Calculated properties

crystal  space group  system  method  remark  total magnetic moment per atom [Bohr magnetons per atom]
Zn2Fe3NiO8  R-3m  -  DFT-r2SCAN  -  1.14
MnFeNi6  P4/mmm  -0.75% biaxial strain in the (110) plane  DFT-PBEsol  -  1.19
NdCd  #221  +2% biaxial strain in the (110) plane, other dimensions held  LAK  -  2.00
CoZnTe2  #156  +0.75% biaxial strain in the (11-20) plane  DFT-PBE  -  0.52
ordered ReSe0.5Te1.5  #156  -  DFT (LDA)  -  0.00
VZr2F11  #72  -  DFT-r2SCAN  -  0.14
Mo4InSe8  #216  +3% uniaxial strain along [110]  HSEsol  doubtful: the cells may differ in a second way, such as a distortion that only some of them made, so their differences needn't come from the stated change  0.08
CrGaS2Cl2  -  nanosheet  DFT-PBEsol  -  0.50